Calculated properties

HSE06 run on L12 ZrPt3 [Pm-3m], -1.5% biaxial strain in the (001) plane finished: electronic DOS in a window of about ±0.2 eV centered on the Fermi energy = 0.097 states/eV per atom, energy difference ΔE with respect to the unstrained lattice = 8.484 meV atom⁻¹, average in-plane stress (σxx + σyy)/2 (tensile > 0) = -5.871 GPa
r2SCAN run on Nb2GeC MAX phase [P63/mmc] finished: electronic DOS in a window of about ±0.2 eV centered on the Fermi energy = 0.335 states/eV per atom
vdW-DF-cx run on SrRhF6 [R-3] finished: electronic DOS in a window of about ±0.2 eV centered on the Fermi energy = 0.946 states/eV per atom, electron spin polarization in an energy window around EF = -97.17 %, largest atomic spin magnetic moment = 0.642 μ_B
N12 run on Y4CS3 [I4/mmm] finished: electronic DOS in a window of about ±0.2 eV centered on the Fermi energy = 0.294 states/eV per atom
r2SCAN run on PtAlSi [P4/nmm] finished: electronic DOS in a window of about ±0.2 eV centered on the Fermi energy = 0.315 states/eV per atom, direction-averaged Drude plasma frequency = 6.780 eV, basal-plane Drude plasma energy ħω_p = 7.267 eV, c-axis Drude plasma frequency = 5.681 eV, orientation-averaged ρλ product = 11.16 10⁻¹⁶ Ω m², basal-plane ρλ = 9.740 10⁻¹⁶ Ω m²
HSEsol run on IrPt [Pmma] finished: electronic DOS in a window of about ±0.2 eV centered on the Fermi energy = 1.092 states/eV per atom
OFR2 run on Nb4CN [I-4m2] finished: electronic DOS in a window of about ±0.2 eV centered on the Fermi energy = 0.778 states/eV per atom
WC run on CsIn5Bi2 [P3m1] (remark: doubtful) finished: electronic DOS in a window of about ±0.2 eV centered on the Fermi energy = 0.557 states/eV per atom
HSE06 run on Zr4CdGa [I422], under uniaxial strain of +1% in the [110] direction finished: electronic DOS in a window of about ±0.2 eV centered on the Fermi energy = 0.614 states/eV per atom, energy difference ΔE with respect to the unstrained lattice = 0.899 meV atom⁻¹, uniaxial stress (+ tensile, − compressive) = 1.317 GPa
r2SCAN run on TaNbN [P-3m1] finished: electronic DOS in a window of about ±0.2 eV centered on the Fermi energy = 0.420 states/eV per atom, direction-averaged Drude plasma frequency = 5.971 eV, basal-plane Drude plasma energy ħω_p = 5.547 eV, c-axis Drude plasma frequency = 6.738 eV, orientation-averaged ρλ product = 9.962 10⁻¹⁶ Ω m², basal-plane ρλ = 11.07 10⁻¹⁶ Ω m²
optB88-vdW run on Mo2Ag2Cu [I4mm] finished: electronic DOS in a window of about ±0.2 eV centered on the Fermi energy = 0.717 states/eV per atom
LDA run on CSi4 [R-3m] finished: electronic DOS in a window of about ±0.2 eV centered on the Fermi energy = 0.135 states/eV per atom
r2SCAN run on MgTlO6Br [P312], at the lattice parameters of MgTlO6I finished: electronic DOS in a window of about ±0.2 eV centered on the Fermi energy = 0.460 states/eV per atom
LAK run on Rh2PdAl3 [P4/mmm] finished: electronic DOS in a window of about ±0.2 eV centered on the Fermi energy = 0.303 states/eV per atom
rev-vdW-DF2 run on Hf2ZrInC [P4/mmm] finished: electronic DOS in a window of about ±0.2 eV centered on the Fermi energy = 0.515 states/eV per atom
HSE12 run on RuCoNiAl3 [P4mm], under biaxial strain of -1% in the (001) plane finished: electronic DOS in a window of about ±0.2 eV centered on the Fermi energy = 0.171 states/eV per atom, energy difference ΔE with respect to the unstrained lattice = 3.072 meV atom⁻¹, average in-plane stress (σxx + σyy)/2 (tensile > 0) = -4.293 GPa